Computed values

## the gas-phase ligand exchange TiBr4 + Si2H6 → TiHBr3 + SiH3SiH2Br
ωB97M-V//ωB97X-D3(BJ) results
Eckart transmission coefficient for the highest-energy transition state at 100 °C: 1
Eckart transmission coefficient for the highest-energy transition state at 200 °C: 1
Eckart transmission coefficient for the highest-energy transition state at 300 °C: 1
Eckart transmission coefficient for the highest-energy transition state at 400 °C: 1

## the gas-phase abstraction Hf(N(CH3)2)4 + H → Hf(CH3NCH2)(N(CH3)2)3 + H2
ωB97M-V//ωB97X-D3(BJ) results
Eckart transmission coefficient for the highest-energy transition state at 100 °C: 2
Eckart transmission coefficient for the highest-energy transition state at 200 °C: 1.6
Eckart transmission coefficient for the highest-energy transition state at 300 °C: 1.4
Eckart transmission coefficient for the highest-energy transition state at 400 °C: 1.3